DFT results

| crystal | symmetry | case | theory | result |
|---|---|---|---|---|
| hexagonal rubidium antimonide | - | ε = -4.5% along [1-100], all other strain components zero | PBEsol | mean nearest-neighbour distance 3.607 Å; d_min(Rb–first shell) 3.511 Å; distance from rubidium to the furthest atom in its first coordination sphere 4.069 Å |
| monoclinic VCuI2F | P2/m, monoclinic | using the VCuBr2F cell parameters | PBEsol | mean nearest-neighbour distance 2.352 Å; mean distance d_avg of the 4 nearest atoms from the I site 2.632 Å |
| AgBiS2 | R-3m | on the lattice of AgBiSe2 | PBE | mean nearest-neighbour distance 2.929 Å; mean distance d_avg of the 6 nearest atoms from the S site 2.934 Å |
| orthorhombic InAlAsSb | Pmm2, orthorhombic | using the InGaAsSb cell parameters | PBE | mean nearest-neighbour distance 2.656 Å; mean distance d_avg of the 4 nearest atoms from the Al site 2.592 Å |
| orthorhombic Ti2TaAl3 | Pmmm, orthorhombic | (100) in-plane biaxial strain of +3%, no out-of-plane cell relaxation | PBEsol | mean nearest-neighbour distance 2.810 Å; d_min(Ta–first shell) 2.810 Å; distance from tantalum to the furthest atom in its first coordination sphere 2.897 Å |
| tetragonal RuCoAl2 | I4/mmm, tetragonal | ε = +2% along [100], all other strain components zero | PBEsol | mean nearest-neighbour distance 2.516 Å; d_min(Co–first shell) 2.514 Å; distance from cobalt to the furthest atom in its first coordination sphere 2.560 Å |
| hexagonal HgSnS2 | P-6m2, hexagonal | using the CdSnS2 cell parameters | rev-vdW-DF2 | mean nearest-neighbour distance 2.574 Å; mean distance d_avg of the 3 nearest atoms from the Hg site 2.448 Å |
| tetragonal MnFe2Pd9 | P4/mmm, tetragonal | using the MnFe2Ni9 cell parameters | PBE | mean nearest-neighbour distance 2.506 Å; mean distance d_avg of the 12 nearest atoms from the Pd site 2.513 Å |
| Tl2Ga2SeSTe2 | - | sheet | PBE | mean nearest-neighbour distance 2.674 Å; out-of-plane distance between the outermost atoms 5.299 Å; length of lattice vector a 4.124 Å; b-axis lattice constant 7.138 Å; mean distance d_avg of the 4 nearest atoms from the Tl site 2.685 Å |
| cubic Al4SbAs3 | P-43m, cubic | using the Ga4SbAs3 cell parameters | PBE | mean nearest-neighbour distance 2.530 Å; mean distance d_avg of the 4 nearest atoms from the Al site 2.545 Å |
| Hf5CrN6 | P4/mmm | on the lattice of Hf5TiN6 | PBEsol | mean nearest-neighbour distance 2.172 Å; mean distance d_avg of the 6 nearest atoms from the Cr site 2.202 Å |
| monoclinic ZrHfO4 | P21/c, monoclinic | ε = -2.25% along [001], all other strain components zero | PBEsol | mean nearest-neighbour distance 2.071 Å; d_min(Hf–first shell) 2.068 Å; distance from hafnium to the furthest atom in its first coordination sphere 2.074 Å |
| In4AlAs3Sb2 | Cm | on the lattice of In4AlP3Sb2 | PBEsol | mean nearest-neighbour distance 2.554 Å; mean distance d_avg of the 4 nearest atoms from the As site 2.556 Å |
| orthorhombic Sn2Si2CGe3 | Amm2, orthorhombic | ε = +1.5% along [010], all other strain components zero | PBEsol | mean nearest-neighbour distance 2.271 Å; d_min(Sn–first shell) 2.376 Å; distance from tin to the furthest atom in its first coordination sphere 2.542 Å |
| orthorhombic In2Ga3As5 | Imm2, orthorhombic | (001) in-plane biaxial strain of -2.4%, no out-of-plane cell relaxation | r²SCAN | mean nearest-neighbour distance 2.453 Å; d_min(Ga–first shell) 2.417 Å; distance from gallium to the furthest atom in its first coordination sphere 2.443 Å |
| WReS3Se | - | isolated sheet | PBE | mean nearest-neighbour distance 2.420 Å; out-of-plane distance between the outermost atoms 3.434 Å; length of lattice vector a 3.184 Å; b-axis lattice constant 5.559 Å; mean distance d_avg of the 6 nearest atoms from the W site 2.473 Å |